Calculated properties

Cd$_{3}$BeSeTe$_{3}$ (No. 156) by PET-OMAD-S+D3(BJ) (machine-learned potential) → bulk modulus 50 GPa
PtSr$_{3}$O$_{4}$ (No. 139) by DFT-PBEsol → bulk modulus 104 GPa
Cd$_{5}$HgS$_{2}$Te$_{4}$ (No. 156) by DFT-PBEsol → bulk modulus 45 GPa
SnIn$_{3}$ (No. 139) by PET-OMat-S (machine-learned potential) → bulk modulus 38 GPa
Mo$_{3}$Nb$_{5}$ (No. 123) by DFT-PBEsol → bulk modulus 217 GPa
CuZrHf (No. 129) by MACE-MPA-0 (machine-learned potential) → bulk modulus 108 GPa
Tl$_{2}$SrP$_{2}$ (No. 194) by DFT-r2SCAN → bulk modulus 47 GPa
Co$_{8}$N (No. 225) by MACE-MPA-0 (machine-learned potential) → bulk modulus 185 GPa
CdAgZr$_{2}$ (No. 123) by DFT-PBEsol → bulk modulus 107 GPa
Bi$_{3}$SbS$_{4}$Br$_{4}$ (No. 1) by PET-OMAD-S+D3(BJ) (machine-learned potential) → bulk modulus 36 GPa
TiNb$_{3}$C$_{2}$N$_{2}$ (No. 25) by PET-OMat-S (machine-learned potential) → bulk modulus 267 GPa
Al$_{2}$GaIn$_{2}$Sb$_{5}$ (No. 44) by DFT-PBEsol → bulk modulus 49 GPa
Hg$_{2}$Cd$_{2}$Se$_{3}$Te (No. 156) by DFT-PBEsol → bulk modulus 48 GPa
LiNa$_{4}$I$_{5}$ (No. 166) by MACE-MPA-0 (machine-learned potential) → bulk modulus 16 GPa
GaCd$_{2}$NaSe$_{2}$S$_{2}$ (No. 42) by PET-MAD-S 1.6 (machine-learned potential) → bulk modulus 44 GPa
Ca$_{3}$SiO$_{5}$ (tricalcium silicate) (No. 215) by rigid-ion Morse (force field) → bulk modulus 100 GPa
ScSb$_{2}$ (No. 140) by MACE-MPA-0 (machine-learned potential) → bulk modulus 71 GPa
ZrCuGaAl (Pmmm) by DFT-r2SCAN → bulk modulus 121 GPa
AlLuGa$_{2}$S$_{6}$ (No. 146) by DFT-PBEsol → bulk modulus 86 GPa
OsTaLiSi (No. 216) by DFT-PBEsol → bulk modulus 218 GPa
Bi$_{5}$Al$_{3}$Ga$_{2}$ (No. 119) by PET-OMat-S+D3(BJ) (machine-learned potential) → bulk modulus 42 GPa
K2BaW2O8 (R-3m) by CHGNet 0.3.0 (machine-learned potential) → bulk modulus 21 GPa
SrZn2Ga3 (P6/mmm) by PET-OMat-S (machine-learned potential) → bulk modulus 47 GPa
Ba4Cd2BiAs3 (Cm) by DFT-PBEsol → bulk modulus 37 GPa
Sc4SnO8 (C2/m) by rigid-ion Morse (force field) (remark: doubtful: it relaxed to a cell whose proportions differ from the given one's by over 8%) → bulk modulus 129 GPa
Ta$_{2}$SiP (No. 99) by DFT-PBEsol → bulk modulus 180 GPa
Al$_{2}$Nb$_{2}$Ti (No. 127) by DFT-PBEsol → bulk modulus 150 GPa
Y$_{2}$BaO$_{3}$ (No. 12) by DFT-PBEsol → bulk modulus 116 GPa
Al$_{3}$CuPd$_{2}$ (No. 123) by DFT-HSE06 → bulk modulus 150 GPa
AuNb (No. 67) by DFT-PBEsol → bulk modulus 184 GPa
rock salt lead sulphide by DFT-r2SCAN → bulk modulus 58 GPa; vs expt.: bulk modulus = 52 GPa
InSrBa$_{2}$O (No. 123) by MACE-MPA-0 (machine-learned potential) → bulk modulus 34 GPa